ordered PbZr0.5Ti0.5O3 (Pmm2)
functional: SevenNet-0 (machine-learned potential)
volume: 14 Å³/atom

ordered W0.5Mo0.5STe (P-6m2)
functional: r2SCAN+rVV10
volume: 22 Å³/atom